crystal, case, functional, remark, "absolute IR intensity A per cell (E ∥ surface, both directions summed) [km/mol]"
bare Si(001)-2×1, "band of the scissor of AsH2 bonded to Si (one mode per cell) at the reacting site after the step AsH3(g) → AsH2* + H* (at the two atoms of one dimer (bare Si and bare Si)), A_cell = 2.4 nm²", PBEsol, "not checked against measurements; the product may have lower forms; rough, from few k-points", 32